DFT results

TASK on r2SCAN geometries run on sulfur-doped GaAs (F-43m) with a dopant concentration of 3.4×10²⁰ atoms/cm³ (1.56% of the arsenic replaced), periodic array of neutral dopants, at the undoped r2SCAN lattice, no spin-orbit coupling (remark: the same calculation in HSE06 missed its lab check; the Fermi level is uncertain; the sampled k-points may miss some valleys) finished: EF − E_VBM = 2.069 eV, shift of the absorption edge to higher energy = 0.579 eV
HSE06 on r2SCAN geometries run on substitutional Ge_(1−x)Bi_x (Fd-3m, x = 3.12%, [Bi] = 1.4×10²¹ cm⁻³), periodic array of neutral dopants, at the undoped r2SCAN lattice, no spin-orbit coupling, conduction band edge taken at L (remark: this method missed its lab check; the Fermi level is uncertain; the sampled k-points may miss some valleys) finished: EF − E_VBM = 1.139 eV, shift of the absorption edge to higher energy = 0.483 eV